Task: estimate the DFT-PBEsol result for B2NAs (P-4m2) (+1.6% uniaxial strain along [001], other dimensions held).
Answer: elastic strain energy 3.224 meV atom⁻¹ and σ_uniaxial (tensile > 0) 7.003 GPa

Q: What does r2SCAN+D3(BJ)-ATM give for ZnN₆ (P2₁/c, No. 14) (-1.5% uniaxial strain along [010])?
A: The elastic strain energy is 0.221 meV atom⁻¹ and the σ_uniaxial (tensile > 0) is -0.363 GPa.